## CrTiZrN3 (1 1 0) (I4mm, tetragonal), 8.7 Å film
r²SCAN results
density of electronic states g(E) within roughly 0.2 eV on either side of the Fermi level: 0.269 states/eV per atom
spin polarisation near the Fermi level: -30.11 %
largest atomic spin magnetic moment: 3.038 μB

## cubic CaSiO3 perovskite (Pm-3m, cubic), substitutional yttrium impurity at the calcium site, 7.14% Y
HSE06 results
computed HOMO-LUMO gap: 0.000 eV

## Mn2FeNi (Cm, monoclinic)
PBEsol results
mean atomic volume: 10.2 Å³/atom

## AlPS4 (C2/m), sheet, 2 layers
HSE06+D3 results
mean nearest-neighbour (NN) spacing: 2.088 angstrom
thickness between the outermost atoms: 10.05 angstrom
mean interlayer spacing ⟨d⟩: 6.381 angstrom

## YIr2B2 (0 1 0) (Fddd, orthorhombic), 9.2 Å film
mTASK results
density of electronic states g(E) within roughly 0.2 eV on either side of the Fermi level: 0.320 states/eV per atom

## Hf2S3Se (Pm)
r2SCAN+D3(BJ) results
electron effective mass m*: 0.57 m₀

## La3NPBi (P21/m, monoclinic)
r²SCAN results
density of electronic states g(E) within roughly 0.4 eV on either side of the Fermi level: 0.101 states/eV per atom

## LaTa2Ir2 (I4/mmm, tetragonal), neutral iridium on the tantalum site, 25-atom cell
r²SCAN results
density of electronic states g(E) within roughly 0.4 eV on either side of the Fermi level: 0.661 states/eV per atom